DFT results

fluorinated monoclinic HfO2 (-111) with 18.3 fluorine atoms per square nanometre, after 4.6 replacements per square nanometre of an O atom by 2 fluorine atoms, one impact of a neutral 25 eV Ar atom, incident along the normal, aimed at a point 0.1 Å from the highest Hf atom, on a line that passes 1.35 Å from F 1.2 Å above the top and 1.67 Å from F 1.0 Å above the top, slab at 0 K / r2SCAN molecular dynamics (remark: the total energy wasn't well conserved; one trajectory, not a mean) / final kinetic energy of the remaining atoms after 429 fs: 5.83 eV / ΔE_pot at end of run (429 fs): 7.45 eV / energy transferred to the surrounding solid, modelled by damping, over the full 429 fs trajectory: 5.06 eV